vdW-DF3-opt2 gives the (0001) surface of Ag4CuS2 (space group R-3m) (21.3 Å film) (remark: doubtful: it includes the strain energy of another functional's geometry) a surface energy of 0.3 J/m2. r²SCAN predicts that the Pt3Rh2(110) surface (space group I4/mmm) (7.7 Å film) has a surface energy of 2.3 J/m2. r²SCAN gives the In5Ge(100) surface (space group Cmmm) (10.6 Å film) a surface energy of 0.3 J/m2. PBEsol gives the (11-20) surface of Co4NiCu2 (space group R3m) (3.7 Å film) a surface energy of 2.6 J/m2. LDA gives the Li5NBr2(010) surface (space group Immm) (14.9 Å film) (remark: doubtful: it includes the strain energy of another functional's geometry) a surface energy of 0.5 J/m2. LDA gives the (110) surface of MgZrNi2Bi2 (space group I-42d) (8.7 Å film) (remark: doubtful: it includes the strain energy of another functional's geometry) a surface energy of 1.4 J/m2. PBEsol predicts that the (11-20) surface of YbAl2Si2 (space group P-3m1) (8.3 Å film) has a surface energy of 1.2 J/m2. vdW-DF-cx gives the FeTi4(100) surface (space group I4/m) (10.6 Å film) (remark: doubtful: it includes the strain energy of another functional's geometry) a surface energy of 2.5 J/m2.